DFT results

Compound, Case, Method, Remark, Mean length of its Al-O bonds to the surface (before the kick) [Å], Length of its F-Al bond to the surface (before the kick) [Å], Al-F bond length within the group (before the kick) [Å], Total Bader charge of the group (before the kick) [e], Bader charge of the kicked Al (before the kick) [e], Mean Bader charge of the Al bonded to it (before the kick) [e]
"F-bearing amorphous Al₂O₃, rearranged", "recoil ejection of AlF from the surface, whole AlF group kicked away from the surface along its normal, ligands shared with neighbours included, 3 Al-O and 1 F-Al surface bonds, Al 2.74 Å below the topmost atom, 1.11 nm² slab cell at 0 K", r2SCAN, a learned potential made the glass, 1.76, 1.93, 1.82, 1.60, 2.49, 2.53